SnSiO4 (Cmmm), under biaxial strain of -0.75% in the (001) plane; rigid-ion Morse (force field); energy relative to the unstrained cell 1.740 meV/atom; mean in-plane stress, positive in tension -3.742 GPa
Cd2Ta2O7 (Fd-3m), +3% biaxial strain in (001), no Poisson relaxation; DFT (PBEsol) (remark: doubtful); energy relative to the unstrained cell 24.94 meV/atom
NaO (Immm), under biaxial strain of -3.6% in the (010) plane; PET-MAD-S 1.6+D3(BJ) (machine-learned potential); energy relative to the unstrained cell 12.16 meV/atom; mean in-plane stress, positive in tension -4.528 GPa
t-HfO2, -3% biaxial strain in (001), no Poisson relaxation; rSCAN; energy relative to the unstrained cell 44.81 meV/atom; mean in-plane stress, positive in tension -22.87 GPa
RbLaS2 (R-3m), +1% biaxial strain in the (0001) plane; DFT (PBE); energy relative to the unstrained cell 1.501 meV/atom; mean in-plane stress, positive in tension 0.813 GPa
SiO2 (P6222), under biaxial strain of +2.4% in the (10-10) plane; Tersoff (force field); energy relative to the unstrained cell 7.717 meV/atom; mean in-plane stress, positive in tension 3.613 GPa
Fe2PtPdNi8 (P2/m), under biaxial strain of +3% in the (001) plane; EAM (force field); energy relative to the unstrained cell 18.34 meV/atom; mean in-plane stress, positive in tension 8.039 GPa
Ga3As2Sb (Imm2), under biaxial strain of +1.5% in the (001) plane; PET-OMat-S (machine-learned potential); energy relative to the unstrained cell 3.123 meV/atom; mean in-plane stress, positive in tension 1.281 GPa
Ge5SiN8 (Pm), [010]–[001] shear strain: +1.2%; DFT (PBE); energy relative to the unstrained cell 0.397 meV/atom; shear stress 0.857 GPa
Sc3CoBC3 (Cm), uniaxial strain ε = -1.5% along [100]; PET-OMat-S (machine-learned potential); energy relative to the unstrained cell 2.240 meV/atom; uniaxial stress, positive in tension -4.127 GPa
SnSiGe2 (P-4m2), under biaxial strain of +1% in the (001) plane; GFN1-xTB (tight binding); energy relative to the unstrained cell 1.242 meV/atom; mean in-plane stress, positive in tension 0.830 GPa
Ba2SrTi3O9 (Amm2), under biaxial strain of -1.2% in the (001) plane; DFT (PBEsol); energy relative to the unstrained cell 4.288 meV/atom; mean in-plane stress, positive in tension -4.550 GPa
sylvanite AuAgTe4, under biaxial strain of -1.5% in the (100) plane; PBE+D3(BJ) (remark: doubtful); energy relative to the unstrained cell 3.108 meV/atom
Mn2FeTe3 (R-3c), -1.5% biaxial strain in the (0001) plane; PET-OMat-S (machine-learned potential); energy relative to the unstrained cell 2.013 meV/atom; mean in-plane stress, positive in tension -1.168 GPa
2H-AlP, under biaxial strain of -3.6% in the (11-20) plane; MACE-MPA-0+D3(BJ) (machine-learned potential); energy relative to the unstrained cell 25.94 meV/atom; mean in-plane stress, positive in tension -5.457 GPa
ZnGaAlO4 (Imma), under biaxial strain of +4.5% in the (100) plane; PET-OMat-S+D3(BJ) (machine-learned potential); energy relative to the unstrained cell 45.23 meV/atom; mean in-plane stress, positive in tension 15.00 GPa